First-principles data

## baddeleyite-type HfO$_{2}$, (001)-oriented surface, 5.2 Å slab
GGA-PBEsol results
average distance from each atom to its closest neighbor: 1.983 Å
z$_{max}$ − z$_{min}$ of the slab's atomic positions: 4.467 Å
shortest interatomic distance d$_{min}$: 1.973 Å

## TiNiGa [P-62m], (10-10) surface, 5.8 Å film
GGA-PBEsol results
average distance from each atom to its closest neighbor: 2.454 Å
z$_{max}$ − z$_{min}$ of the slab's atomic positions: 4.290 Å
shortest interatomic distance d$_{min}$: 2.396 Å

## GaInAsSb [Pmm2, orthorhombic], (010)-oriented surface, 11.0 Å slab
GGA-PBE results
average distance from each atom to its closest neighbor: 2.641 Å
z$_{max}$ − z$_{min}$ of the slab's atomic positions: 9.401 Å
shortest interatomic distance d$_{min}$: 2.471 Å

## AlGaN$_{2}$ [P3m1, trigonal], (11-20)-oriented surface, 6.3 Å slab
GGA-PBEsol results
average distance from each atom to its closest neighbor: 1.843 Å
z$_{max}$ − z$_{min}$ of the slab's atomic positions: 4.821 Å
shortest interatomic distance d$_{min}$: 1.797 Å

## TiGeO$_{4}$ [Pmn2$_{1}$, orthorhombic], (100)-oriented surface, 4.4 Å slab
GGA-PBEsol results
average distance from each atom to its closest neighbor: 1.768 Å
z$_{max}$ − z$_{min}$ of the slab's atomic positions: 4.793 Å
shortest interatomic distance d$_{min}$: 1.653 Å

## GaMn$_{2}$Si [Pmn2$_{1}$, orthorhombic], (100)-oriented surface, 3.8 Å slab
GGA-PBE results
average distance from each atom to its closest neighbor: 2.455 Å
z$_{max}$ − z$_{min}$ of the slab's atomic positions: 2.771 Å
shortest interatomic distance d$_{min}$: 2.409 Å

## NiSi$_{2}$, (111)-oriented slab, thickness ≈ 9 Å, Cu substituted for the outermost Si
GGA-PBEsol results
average distance from each atom to its closest neighbor: 2.242 Å
substituent–host nearest-neighbor distance in the film: 2.329 Å

## ZrSSe [P3m1], sheet, 1 layer
PBE+D3(BJ) results
average distance from each atom to its closest neighbor: 2.604 Å
thickness t measured between outermost atomic centres: 3.047 Å
a-axis lattice constant: 3.704 Å

## BeZnSnGeP4 [I-4], (100) face, 8.1 Å film
GGA-PBEsol results
average distance from each atom to its closest neighbor: 2.277 Å
z$_{max}$ − z$_{min}$ of the slab's atomic positions: 7.839 Å
shortest interatomic distance d$_{min}$: 2.174 Å

## AuSbTe$_{2}$ [R3m, rhombohedral], (11-20)-oriented surface, 4.2 Å slab
GGA-PBEsol results
average distance from each atom to its closest neighbor: 2.672 Å
z$_{max}$ − z$_{min}$ of the slab's atomic positions: 2.382 Å
shortest interatomic distance d$_{min}$: 2.621 Å

## Li, (11-20)-oriented slab, thickness ≈ 8 Å, Ag substituted for the outermost Li
GGA-PBEsol results
average distance from each atom to its closest neighbor: 2.633 Å
thickness t measured between outermost atomic centres: 5.251 Å
substituent–host nearest-neighbor distance in the film: 2.625 Å

## IrNi$_{3}$Ge$_{2}$Si$_{2}$ [I4mm, tetragonal], (100)-oriented surface, 6.9 Å slab
GGA-PBE results
average distance from each atom to its closest neighbor: 2.385 Å
z$_{max}$ − z$_{min}$ of the slab's atomic positions: 4.889 Å
shortest interatomic distance d$_{min}$: 2.310 Å

## BiSbTe$_{3}$ [R-3m, rhombohedral], free-standing 2D crystal, 3 ML
PBE+D3(BJ) results
average distance from each atom to its closest neighbor: 3.059 Å
thickness t measured between outermost atomic centres: 27.68 Å
average layer spacing d$_{avg}$: 10.11 Å

## TiNb3Ru6Al2 [P-3m1], (10-10) surface, 7.5 Å film
GGA-PBEsol results
average distance from each atom to its closest neighbor: 2.536 Å
z$_{max}$ − z$_{min}$ of the slab's atomic positions: 6.073 Å
shortest interatomic distance d$_{min}$: 2.484 Å

## MgZnTe2 [R3m], (11-20) surface, 8.8 Å film
GGA-PBEsol results
average distance from each atom to its closest neighbor: 2.633 Å
z$_{max}$ − z$_{min}$ of the slab's atomic positions: 7.362 Å
shortest interatomic distance d$_{min}$: 2.571 Å

## CdZnTe2 [P3m1], (11-20) surface, 4.4 Å film
GGA-PBEsol results
average distance from each atom to its closest neighbor: 2.601 Å
z$_{max}$ − z$_{min}$ of the slab's atomic positions: 2.900 Å
shortest interatomic distance d$_{min}$: 2.554 Å